Calculated properties

crystal & space group & theory & volume [Å3/atom] \\
\hline
rhombohedral Cu$_8$Li$_6$Zn$_{15}$ & R$\bar{3}$m, rhombohedral & r²SCAN & 12.7 \\
hexagonal BaCu$_2$Zn$_3$ & P6/mmm, hexagonal & r²SCAN & 18.5 \\
hexagonal Al$_4$Zr$_5$ & P6$_3$/mcm, hexagonal & r²SCAN & 19.9 \\
tetragonal LaSbSc & I4/mmm, tetragonal & r²SCAN & 29.0 \\
LiOs2Be7Si2 & R3m & r²SCAN & 9.5 \\
Hg3SiF6 & P2/m & r2SCAN+rVV10 & 16.8 \\
tetragonal BiGaTe$_4$Tl$_2$ & I$\bar{4}$2m, tetragonal & r2SCAN+rVV10 & 32.9 \\
orthorhombic BCo$_2$V & Pnma, orthorhombic & r²SCAN & 9.6 \\
orthorhombic Cs$_2$S$_2$Te & Cmc2$_1$, orthorhombic & r2SCAN+rVV10 & 35.6 \\
HgGeF6 & R-3 & r²SCAN & 13.4 \\
orthorhombic Sn$_5$Sr & Immm, orthorhombic & r²SCAN & 29.6 \\
rhombohedral GaN$_3$SrZr & R3m, rhombohedral & r2SCAN+rVV10 & 13.5 \\
YSb3 & Pm-3m & r²SCAN & 26.9 \\
trigonal Ca$_2$I$_6$Sr & P$\bar{3}$1m, trigonal & r2SCAN+rVV10 & 42.4 \\
tetragonal Lu$_2$O$_2$Te & I4/mmm, tetragonal & r²SCAN & 18.1 \\
trigonal AgBr$_6$Cs$_2$Sb & P$\bar{3}$m1, trigonal & r2SCAN+rVV10 & 34.2 \\
orthorhombic B$_4$NbTa$_2$Zr & Pmm2, orthorhombic & r²SCAN & 11.8 \\
tetragonal CuP$_2$Si & I$\bar{4}$2d, tetragonal & r²SCAN & 17.7 \\
tetragonal H$_4$Mg$_2$NbRh & P4/mmm, tetragonal & PBEsol & 9.8 \\
Ra7BaPt & I4mm & r²SCAN & 65.7 \\
RbLu2F7 & Cccm & r²SCAN & 16.5 \\
Na4BaAs2Se & I4/mcm & r2SCAN+rVV10 & 27.1 \\
hexagonal AlGeSr & P$\bar{6}$m2, hexagonal & r²SCAN & 25.5 \\
Au4Pb & I4/m & r²SCAN & 19.9 \\
cubic NbO$_6$Ra$_2$Y & Fm$\bar{3}$m, cubic & r²SCAN & 15.6 \\
monoclinic LiP$_5$Si$_2$ & C2/m, monoclinic & r2SCAN+rVV10 & 20.3 \\
monoclinic I$_3$Tl & C2/m, monoclinic & r2SCAN+rVV10 & 41.7 \\
CaRh2Sn & Fm-3m & PBE & 17.9 \\
NiAs-type NiPb & - & r²SCAN & 18.7 \\
monoclinic KSb$_2$ & C2/m, monoclinic & r2SCAN+rVV10 & 35.0 \\
BiCuSe2 & R-3m & r²SCAN & 22.4 \\
cubic AlBr$_7$Te & P2$_1$3, cubic & r2SCAN+D4 & 37.7 \\